Calculated properties

Calculations on orthorhombic AcF3 (actinium fluoride) (space group Pmmn) with GGA-PBEsol yield a net spin moment of 0.00 μ_B/atom.
With HSE, we obtain for tetragonal NF6H (space group I-4m2) a computed band-gap energy of 5.34 eV.